Task: estimate the DFT-HSE06 result for the Sc-Pt-Rh-Zn compound ScPtRhZn (space group I-4m2, no. 119).
Answer: average volume per atom 15.2 A^3/atom